Computed values

Within DFT (PBEsol), Sn2CdPbSe4 [P2/m] is found to have a Voigt–Reuss–Hill shear modulus of 24.94 GPa, a modulus of elasticity (Hill average) of 65.40 GPa, a polycrystalline Poisson's ratio ν (Hill average) of 0.311, a polycrystalline longitudinal sound velocity of 3.608 km s⁻¹, a shear sound speed (polycrystalline) of 1.889 km s⁻¹ and a Debye temperature derived from elastic moduli of 212.6 K.
SnCa2O4 [I4/mmm] (pressurized to 16 GPa) was studied in rigid-ion Morse (force field), where its Voigt–Reuss–Hill shear modulus equals 74.84 GPa, its modulus of elasticity (Hill average) equals 199.9 GPa, its C11 equals 386.8 GPa, its C12 equals 97.48 GPa, its C13 equals 126.2 GPa and its C33 equals 353.0 GPa.
Zr3Ti3Sn2Pb [P-62m] was studied in PET-OMat-S (machine-learned potential), where its Voigt–Reuss–Hill shear modulus equals 45.89 GPa, its modulus of elasticity (Hill average) equals 120.4 GPa, its C11 equals 165.4 GPa, its C12 equals 77.24 GPa, its C13 equals 87.22 GPa and its C33 equals 128.3 GPa.
Within SevenNet-0 (machine-learned potential), PtIr [I4_1/amd] is found to have a Voigt–Reuss–Hill shear modulus of 53.09 GPa, a modulus of elasticity (Hill average) of 149.7 GPa, a C11 of 307.2 GPa, a C12 of 263.6 GPa, a C13 of 258.6 GPa and a C33 of 328.6 GPa.
Within MACE-MPA-0 (machine-learned potential), Co2Cu2Fe3 [C2/m] is found to have a Voigt–Reuss–Hill shear modulus of 46.62 GPa, a modulus of elasticity (Hill average) of 126.8 GPa, a polycrystalline Poisson's ratio ν (Hill average) of 0.360, a polycrystalline longitudinal sound velocity of 5.053 km s⁻¹, a shear sound speed (polycrystalline) of 2.361 km s⁻¹ and a Debye temperature derived from elastic moduli of 348.6 K.
TiSn2Ge3Se12 [P1] was studied in MACE-MPA-0 (machine-learned potential), where its Voigt–Reuss–Hill shear modulus equals 7.94 GPa, its modulus of elasticity (Hill average) equals 19.79 GPa, its polycrystalline Poisson's ratio ν (Hill average) equals 0.245, its polycrystalline longitudinal sound velocity equals 2.324 km s⁻¹, its shear sound speed (polycrystalline) equals 1.350 km s⁻¹ and its Debye temperature derived from elastic moduli equals 142.4 K.
Al2In4Sb3As3 [P-4m2] (fixed In4Ga2Sb3As3 cell) was studied in DFT (r2SCAN), where its Voigt–Reuss–Hill shear modulus equals 28.53 GPa, its modulus of elasticity (Hill average) equals 72.86 GPa, its C11 equals 98.67 GPa, its C12 equals 23.71 GPa and its C13 equals 41.17 GPa.
Y4AsSb2Se [P2/m] was studied in PET-MAD-S 1.6 (machine-learned potential), where its Voigt–Reuss–Hill shear modulus equals 42.07 GPa, its modulus of elasticity (Hill average) equals 103.9 GPa, its polycrystalline Poisson's ratio ν (Hill average) equals 0.234, its polycrystalline longitudinal sound velocity equals 4.582 km s⁻¹, its shear sound speed (polycrystalline) equals 2.698 km s⁻¹ and its Debye temperature derived from elastic moduli equals 296.6 K.
Within PET-OMat-S (machine-learned potential), Zn2Au3Cu3Ba8 [P1] is found to have a Voigt–Reuss–Hill shear modulus of 9.88 GPa, a modulus of elasticity (Hill average) of 25.73 GPa, a total energy with respect to the Fmm2 configuration with 100% unlike-atom pairs of 2.092 meV/atom, a polycrystalline Poisson's ratio ν (Hill average) of 0.301, a polycrystalline longitudinal sound velocity of 2.399 km s⁻¹ and a shear sound speed (polycrystalline) of 1.279 km s⁻¹.
3R-InSe was studied in rVV10, where its Voigt–Reuss–Hill shear modulus equals 14.05 GPa, its modulus of elasticity (Hill average) equals 36.15 GPa, its total energy with respect to the P63/mmc structure equals -2.50 meV/atom and its polycrystalline Poisson's ratio ν (Hill average) equals 0.287.
BAl4As4Sb [I-4m2] was studied in PET-OMat-S (machine-learned potential), where its Voigt–Reuss–Hill shear modulus equals 37.76 GPa, its modulus of elasticity (Hill average) equals 95.91 GPa, its C11 equals 121.5 GPa, its C12 equals 31.67 GPa, its C13 equals 51.26 GPa and its C33 equals 114.7 GPa.
Within DFT (r2SCAN), CoSr2H5 [I4mm] (fixed Sr2IrH5 cell) is found to have a Voigt–Reuss–Hill shear modulus of 27.05 GPa, a modulus of elasticity (Hill average) of 63.86 GPa, a C11 of 66.98 GPa, a C12 of 25.64 GPa and a C13 of 8.15 GPa.